Computed values

tricarbonyl(2,3-dimethylbutadiene)ruthenium adsorbed on bare θ-TaN(0001), ending in Ta, associative (non-dissociative) adsorption at 1.12 nm⁻² by rev-vdW-DF2 (remark: the surface is metastable, as it has a lower form) -> shortest bond from adsorbate Ru to surface Ta 2.81 Å
Si–O bond cleavage in Si(NHSiH₃)₂(OH)-OSiH₃ (silicon oxynitride cluster model) via acid hydrolysis with H₃O⁺ in water, 3 added explicit waters, c(etchant) = 1 mol/L, along the associative path by LC-ωPBE-D3(BJ)/SMD//B3LYP-D4 (remark: this method missed its lab check; the change with temperature is unreliable) -> log10 of the Eyring rate per bond in s⁻¹ (80 °C, 1 mol/L of etchant) 2.2, log10 of the Eyring rate per bond in s⁻¹ (160 °C, 1 mol/L of etchant) 2.0
beryllium-doped Hf₀.₅Zr₀.₅O₂ in the polar Pca2_1 phase, Be on 6.25% of cation sites with compensating V_O on 3.12% of O sites, unstressed, one Hf₁₅Zr₁₅Be₂O₆₂ SQS, +P to −P along the lowest unconstrained path located, 32 f.u. switched by HSE06 on r²SCAN+rVV10 geometries (remark: not checked against measurements; the saddle is unconfirmed; may be too low) -> switching barrier 98.2 meV per formula unit
chlorine-passivated Si(100)-2×1 surface with one chlorine atom on each dimer atom, etch step (*Si)2(*SiCl)SiCl + H2O(g) + H2O(g) → (*Si)2(*SiCl)Si(OH) + HCl(g) + H2O(g) (H2O replacing Cl, with a second H2O as the proton's relay), periodic slab with a lateral area of 1.18 nm² by transition-state theory on HSE06-D3(BJ)//r²SCAN+rVV10 with a CCSD(T) cluster correction (remark: r2SCAN+rVV10 missed its lab check on barriers; the products lie above the transition state) -> log10 of the rate constant of crossing the barrier in s⁻¹ (from the adsorbed state, 25 °C) 9.3
Hf(NMe2)4 adsorbed on bare GaAs(110), coverage 0.74 per nm², intact by r²SCAN+rVV10 -> shortest bond from adsorbate Hf to surface As 2.86 Å, shortest bond from adsorbate N to surface Ga 2.07 Å, largest change in Hf-N bond length on adsorption 0.181 Å, largest change in C-N bond length on adsorption 0.028 Å, largest change in C-H bond length on adsorption -0.010 Å
180° ferroelectric domain wall on (110) in tetragonal BaTiO₃, under -0.5% biaxial strain in the plane normal to the polar axis by DFT (PBEsol) (remark: not checked against measurements) -> wall energy 13.2 mJ/m², barrier for the whole wall to move one step 22.6 mJ/m², change in polarization across the wall 74.4 μC/cm²
bare Ni(111) following chlorine adsorption, 9.6 × 10¹⁴ cm⁻² Cl added, removal of one surface atom as NiCl2(g), lateral cell area of 0.62 nm² by rev-vdW-DF2//r²SCAN+rVV10 (remark: not checked against measurements; an upper bound; its electronic state is in doubt) -> removal energy (at the easiest site found, with any ligands taken from the surface) 1.44 eV
clean Al(111), surface Al atom (bonded to 2 Al, and to C, N and Si of the adsorbate; 2.1 Å above the adsorbate-free surface's top heavy atom) beside the adsorbed product of the step SiMe3* → SiMe2* + Me* (earlier: SiMe3(NMe2) dissociates at its bond to NMe2), adsorbed at an areal density of 0.91/nm² by r²SCAN+rVV10 (remark: the product may have lower forms) -> shortest bond length Al-Al 2.76 Å, longest bond length Al-Al 3.02 Å, bond length Al-C (to the adsorbate) 1.98 Å, bond length Al-N (to the adsorbate) 2.00 Å, bond length Al-Si (to the adsorbate) 2.50 Å